Simulation summary

With r²SCAN, we obtain for BaSr2Ga2Sn2 in Immm, #71 a volume of 32.2 Å³ per atom. Calculations on NiPd5Zn2 in Pbam, #55 with r²SCAN yield a local magnetic moment on Ni of 1.18 μB. Calculations on Sr2MgPd2 in Fdd2 with r²SCAN yield an interband part of Im ε(ω) at a photon energy of 0.5 eV of 75, an interband part of Im ε(ω) at a photon energy of 0.75 eV of 52, an interband part of Im ε(ω) at a photon energy of 1 eV of 38, an interband part of Im ε(ω) at a photon energy of 1.25 eV of 24, an interband part of Im ε(ω) at a photon energy of 1.5 eV of 15 and an interband part of Im ε(ω) at a photon energy of 2 eV of 8.6. Calculations on the 119Sn Mössbauer spectrum of Sc5Sn2Sb in I4/mcm, #140 with r²SCAN yield a chemical isomer shift of tin relative to SnO2 or CaSnO3 of 1.81 mm/s, a quadrupolar splitting for Sn of -0.92 mm/s, a tin electric field gradient (Vzz) of 10.5 ×10²¹ V/m² and a quadrupole asymmetry parameter for tin of 0.60. With r²SCAN+U, we obtain for CoMn2(PO4)3 in P-1, #2 a VBM offset between the two spin channels of 0.03 eV and an energy separation between the spin-up and spin-down conduction band minima of 0.02 eV. With r²SCAN+rVV10, we obtain for K2HfI2Br4 in I4/mmm a mean atoms-in-molecules (AIM) charge on K of 0.88 e, a mean atoms-in-molecules (AIM) charge on Hf of 2.25 e, a mean atoms-in-molecules (AIM) charge on I of -0.64 e and a mean atoms-in-molecules (AIM) charge on Br of -0.68 e. With r²SCAN, we obtain for NaEu(SO4)2 in P21/m a local magnetic moment on Eu of 6.00 μB. Calculations on Cs3Tl2NpF9 in P-3m1, #164 with r²SCAN+U yield an E above hull of 63 meV per atom and a calculated density of 5.39 g/cm3. With r²SCAN, we obtain for VGe in P213 a magnitude of CQ(Ge) of 40.2 MHz and a highest zero-field quadrupole resonance frequency of the Ge nuclei of 6.70 MHz. Calculations on Y4P2SeS in P2/m, #10 with r²SCAN yield a g(EF) of 0.33 per eV per atom. Calculations on Y6Bi2SbTe3 in C2/m, #12 with r²SCAN+rVV10 (remark: metallic, and in good metals electrons carry most of the heat) yield a ratio of bulk to shear moduli (K/G) of 1.73, a longitudinal sound velocity vL of 4.10 km/s, a transverse elastic wave velocity vt of 2.34 km/s, an average elastic wave velocity vm of 2.60 km/s, a Debye temp. of 250 K and a minimal lattice thermal conductivity (k_min) of 0.51 W/m·K. With r²SCAN, we obtain for SrLaZnRuO6 in Pc, #7 a mean atoms-in-molecules (AIM) charge on Sr of 1.63 e, a mean atoms-in-molecules (AIM) charge on La of 2.17 e, a mean atoms-in-molecules (AIM) charge on Zn of 1.40 e, a mean atoms-in-molecules (AIM) charge on Ru of 2.08 e and a mean atoms-in-molecules (AIM) charge on O of -1.21 e.